Simulation summary

At the HSE06 level, the Si-C pair (Si_B–C_N) in h-boron nitride (P63/mmc) (at the measured lattice, charge +1, spin 1/2, about Cs symmetry, nucleus: B with 3 N at 1.44 to 1.46 Å, 2.79 Å from the atom with the most spin) (remark: in a test radical the isotropic part was over 25% off the all-electron value) shows an isotropic hyperfine parameter a for ¹¹B of -1.65 MHz and a dipolar hyperfine coupling T of ¹¹B (A∥ = a_iso + 2T) of 0.58 MHz.